[DFT-r2SCAN] LaZn2Ge in P4/mmm: elastic tensor component C11 = 122 GPa, elastic tensor component C12 = 59.9 GPa, elastic tensor component C13 = 31.2 GPa, elastic tensor component C33 = 89.3 GPa, elastic tensor component C44 = 37.7 GPa, elastic tensor component C66 = 57.0 GPa
[DFT-r2SCAN] orthorhombic Ru5Si3 in Pbam, orthorhombic: elastic tensor component C11 = 325 GPa, elastic tensor component C12 = 176 GPa, elastic tensor component C13 = 219 GPa, elastic tensor component C22 = 456 GPa, elastic tensor component C23 = 208 GPa, elastic tensor component C33 = 474 GPa
[DFT-r2SCAN] LaNi4Al in Cmmm: elastic tensor component C44 = 42.9 GPa, elastic tensor component C55 = 88.8 GPa, elastic tensor component C66 = 43.5 GPa
[DFT-r2SCAN] VNiZn in Pmmn: elastic tensor component C11 = 207 GPa, elastic tensor component C12 = 173 GPa, elastic tensor component C13 = 103 GPa, elastic tensor component C22 = 221 GPa, elastic tensor component C23 = 132 GPa, elastic tensor component C33 = 216 GPa